We ran transition-state theory on r2SCAN+rVV10 on H2O adsorbed on a full inhibitor layer of butanal (bound by butanal → C4H7O* + ½ H2; 5.6 per nm²) on bare TiN(100) (1.78 nm² cell) (remark: this method missed its lab check on layers' densities and losses; includes a rearrangement of the surface) and found that its Arrhenius activation energy of molecular desorption at 250 °C is 1.00 eV, its base-10 logarithm of the Arrhenius A factor for non-dissociative desorption in s⁻¹ at 250 °C is 17.0, its log10 of the first-order rate constant for molecular desorption in s⁻¹ at 150 °C is 5.0, its log10 of the first-order rate constant for molecular desorption in s⁻¹ at 250 °C is 7.3, its log10 of the first-order rate constant for molecular desorption in s⁻¹ at 350 °C is 8.9 and its log10 of the first-order rate constant for molecular desorption in s⁻¹ at 450 °C is 10.0.
When HfCl4 adsorbed on a full inhibitor layer of aniline (bound by aniline → C6H6N* + ½ H2; 3.7 per nm²), less one molecule per cell, on bare Cu(110) (1.08 nm² cell) is calculated with transition-state theory on optB88-vdW//r2SCAN+rVV10 (remark: not checked against measurements; with estimated vibrations), the Arrhenius activation energy of molecular desorption at 250 °C is 2.11 eV, the log10 of the first-order rate constant for molecular desorption in s⁻¹ at 150 °C is -7.8, the log10 of the first-order rate constant for molecular desorption in s⁻¹ at 250 °C is -3.0 and the log10 of the first-order rate constant for molecular desorption in s⁻¹ at 350 °C is 0.2.